Calculated properties

formula & space group & method & result \\
\hline
ZrHfS3Te & Cm & r2SCAN+D3(BJ) & volumetric mass density 5.459 g/cc; average nearest-neighbour interatomic distance 2.592 angstrom; a-axis lattice constant 25.87 angstrom; length of lattice vector b 3.720 angstrom; c-axis lattice parameter 6.437 angstrom; conventional-cell β 104.3 ° \\
Al$_2$AgCuS$_3$Te & No. 1 & r2SCAN & volumetric mass density 4.289 g/cc; average nearest-neighbour interatomic distance 2.350 angstrom; a-axis lattice constant 5.613 angstrom; length of lattice vector b 5.715 angstrom; c-axis lattice parameter 6.623 angstrom; mean interatomic distance between copper and its 4 nearest neighbouring atoms 2.412 angstrom \\
Sc3HfZr2Ir6 & Cmmm & r2SCAN & volumetric mass density 13.30 g/cc; average nearest-neighbour interatomic distance 2.815 angstrom; a-axis lattice constant 4.429 angstrom; length of lattice vector b 13.28 angstrom; c-axis lattice parameter 7.001 angstrom; mean interatomic distance between hafnium and its 14 nearest neighbouring atoms 3.003 angstrom \\
Ta4ReWMn2 & Pmm2 & r2SCAN & volumetric mass density 16.23 g/cc; average nearest-neighbour interatomic distance 2.660 angstrom; a-axis lattice constant 3.129 angstrom; length of lattice vector b 4.444 angstrom; c-axis lattice parameter 8.856 angstrom; mean interatomic distance between tungsten and its 14 nearest neighbouring atoms 2.924 angstrom \\
GaHg$_2$CuTe$_4$ & No. 121 & r2SCAN & volumetric mass density 6.944 g/cc; average nearest-neighbour interatomic distance 2.664 angstrom; a-axis lattice constant 6.259 angstrom; c-axis lattice parameter 12.76 angstrom; mean interatomic distance between tellurium and its 4 nearest neighbouring atoms 2.731 angstrom \\
WMoTl$_2$BaO$_8$ & No. 160 & HSE06 & volumetric mass density 6.502 g/cc; average nearest-neighbour interatomic distance 1.995 angstrom; a-axis lattice constant 6.188 angstrom; c-axis lattice parameter 22.04 angstrom; mean interatomic distance between molybdenum and its 4 nearest neighbouring atoms 1.760 angstrom; mean interatomic distance between tungsten and its 4 nearest neighbouring atoms 1.780 angstrom \\
AgCuNa$_4$Cs$_2$O$_4$ & No. 65 & HSE06 & volumetric mass density 4.390 g/cc; average nearest-neighbour interatomic distance 2.292 angstrom; a-axis lattice constant 6.612 angstrom; length of lattice vector b 10.26 angstrom; c-axis lattice parameter 6.617 angstrom; mean interatomic distance between copper and its 2 nearest neighbouring atoms 1.809 angstrom \\
NaLi2Rh3S6 & R-3 & HSE06 & volumetric mass density 4.537 g/cc; average nearest-neighbour interatomic distance 2.455 angstrom; a-axis lattice constant 6.159 angstrom; c-axis lattice parameter 17.98 angstrom; mean interatomic distance between lithium and its 8 nearest neighbouring atoms 2.783 angstrom; mean interatomic distance between sodium and its 8 nearest neighbouring atoms 2.808 angstrom \\
Sr2IrCd2 & C2/m & r2SCAN & volumetric mass density 6.909 g/cc; average nearest-neighbour interatomic distance 2.903 angstrom; conventional-cell β 111.9 °; mean interatomic distance between cadmium and its 2 nearest neighbouring atoms 2.790 angstrom \\
ordered Ca$_3$Si$_{0.5}$Ge$_{0.5}$O & No. 225 & r2SCAN & volumetric mass density 2.963 g/cc; average nearest-neighbour interatomic distance 2.551 angstrom; a-axis lattice constant 9.422 angstrom; mean interatomic distance between germanium and its 12 nearest neighbouring atoms 3.331 angstrom; mean interatomic distance between silicon and its 12 nearest neighbouring atoms 3.331 angstrom \\
Ni$_4$PtNb & No. 216 & r2SCAN & volumetric mass density 11.91 g/cc; average nearest-neighbour interatomic distance 2.477 angstrom; a-axis lattice constant 6.630 angstrom; mean interatomic distance between nickel and its 6 nearest neighbouring atoms 2.344 angstrom \\
Fe$_2$Se$_2$S & No. 5 & PBEsol & volumetric mass density 6.793 g/cc; average nearest-neighbour interatomic distance 2.266 angstrom; a-axis lattice constant 10.08 angstrom; length of lattice vector b 5.971 angstrom; c-axis lattice parameter 5.922 angstrom; conventional-cell β 124.1 ° \\
W4Os8Ga3Sn & I4/mmm & PBEsol & volumetric mass density 18.32 g/cc; average nearest-neighbour interatomic distance 2.681 angstrom; a-axis lattice constant 5.732 angstrom; c-axis lattice parameter 14.27 angstrom; mean interatomic distance between gallium and its 8 nearest neighbouring atoms 2.680 angstrom; mean interatomic distance between tin and its 8 nearest neighbouring atoms 2.715 angstrom \\
V6CrOsRu4 & Immm & r2SCAN & volumetric mass density 10.02 g/cc; average nearest-neighbour interatomic distance 2.533 angstrom; a-axis lattice constant 4.192 angstrom; length of lattice vector b 5.955 angstrom; c-axis lattice parameter 12.65 angstrom; mean interatomic distance between ruthenium and its 8 nearest neighbouring atoms 2.592 angstrom \\
Mo2MnCr2Fe & C2/m & r2SCAN & volumetric mass density 9.076 g/cc; average nearest-neighbour interatomic distance 2.463 angstrom; mean interatomic distance between chromium and its 6 nearest neighbouring atoms 2.345 angstrom; mean interatomic distance between manganese and its 6 nearest neighbouring atoms 2.367 angstrom \\
FeCoB2 & Pmc21 & PBEsol & volumetric mass density 7.428 g/cc; average nearest-neighbour interatomic distance 1.951 angstrom; mean interatomic distance between iron and its 7 nearest neighbouring atoms 2.107 angstrom; mean interatomic distance between cobalt and its 7 nearest neighbouring atoms 2.099 angstrom \\